{"compound": "YNb3O6", "space_group": "R-3, no. 148", "method": "r²SCAN", "total magnetic moment per atom [μB/atom]": 0.0}
{"compound": "Bi4TeSe4S(01-12) slab", "space_group": "R-3m, no. 166", "method": "r2SCAN+rVV10", "remark": "perhaps lowered by a distortion", "specific surface energy [J/m^2]": 0.5}
{"compound": "Ba2Sr6Hf2Sn2O14SeS(001) slab", "space_group": "C2, no. 5", "method": "r²SCAN", "specific surface energy [J/m^2]": 0.5}
{"compound": "Cs2Ta3ReO12", "space_group": "P4_332, no. 212", "method": "r²SCAN", "atomic volume [A^3/atom]": 16}
{"compound": "Ca2PbZrO6", "space_group": "P-1, no. 2", "method": "r2SCAN, Reuss's bound at 300 K", "r2SCAN Reuss-averaged bulk modulus at 300 K [GPa]": 117.6}
{"compound": "Mg2SeS", "space_group": "P4/mmm, no. 123", "method": "r2SCAN+rVV10", "atomic volume [A^3/atom]": 19}
{"compound": "LaNiZn(101) slab", "space_group": "Pnma, no. 62", "method": "RPBE", "DFT-RPBE adsorption energy E_ad of molecularly adsorbed N2 [eV]": -0.51}
{"compound": "orthorhombic tungsten(IV) oxide", "space_group": "Pnma, no. 62", "method": "r²SCAN", "calculated lowest direct bandgap [eV]": 0.85, "calculated E_g^SOC [eV]": 0.80}